Calculated properties

(1 1 0)-oriented Nb₂Ru₃Al surface (P4/mmm, tetragonal), 8.8 Å film / PBEsol / work function φ 4.52 eV
(0 0 1)-oriented La₄YSe₅ surface (I4/m, tetragonal), 9.0 Å film / HSE06 / work function φ 2.20 eV
K₂N₂Cl, (010) thin film, about 8 Å thick (on the ordered crystal's own axes) / MS-PBEl / work function φ 1.28 eV
CaLa2Ir (R-3m), (11-20) surface, 6.2 Å film / optB88-vdW / work function φ 2.11 eV
(101̄1)-oriented Ag₃Cu₂ surface (R3̄m, rhombohedral), 12.0 Å film / r²SCAN / work function φ 4.21 eV
(101̄0)-oriented Mg₂MnPd₃ surface (P3̄m1, trigonal), 7.6 Å film / PBEsol (remark: not the ground state) / work function φ 3.99 eV
(0 0 1)-oriented Au₄Sn₂Bi₃ surface (C2/m, monoclinic), 8.1 Å film / r2SCAN+SOC / work function φ 4.30 eV
SrMg2Ir2, (100) film, about 11 Å thick (on the ordered crystal's own axes), with Rh for the outermost Ir / TASK / work function φ 3.33 eV
(1 1 0)-oriented Au₂GaSn₂ surface (Cmc2₁, orthorhombic), 8.1 Å film / MS-B86bl / work function φ 4.12 eV
(0 1 0)-oriented Hf₂NbWC₄ surface (C2/m, monoclinic), 7.9 Å film / HSE06 / work function φ 3.53 eV
(1 0 1)-oriented Ti₃Sb surface (I4/mcm, tetragonal), 9.3 Å film / LDA / work function φ 3.46 eV
La₃Ti₂N₆, (101) thin film, about 8 Å thick (on the ordered crystal's own axes), with Zr for the outermost Ti / HSE06 (remark: doubtful: this k-mesh is coarse for a metal) / work function φ 4.07 eV
(1 0 0)-oriented Ta₄FeCo surface (I422, tetragonal), 6.0 Å film / HISS / work function φ 3.32 eV
(1 0 0)-oriented SrPtAuSn₂ surface (P4/nmm, tetragonal), 9.4 Å film / PBEsol / work function φ 3.99 eV
PtV₂S₆ (C2/m, monoclinic), nanosheet, 1 layer / rVV10 / work function φ 5.66 eV
(0 0 1)-oriented epsilon1-Cu₃Ge surface, 9.0 Å film / HSE06 / work function φ 4.58 eV [lab value: Cu3Ge (ε1 (orthorhombic), Pmmn): work function = 4.47 eV (film, epitaxial on c-plane sapphire, twinned, average over surface, KPFM)]